First-principles data

## orthorhombic AlPt4Sc2Ge (Amm2, orthorhombic), neutral antisite aluminum on the platinum sublattice (next to 1 Al, 2 Ge, 4 Pt and 4 Sc), simulation box of 24 atoms
PBEsol results
near-Fermi-level density of states (DOS, window half-width ≈ 0.4 eV): 0.348 states/eV per atom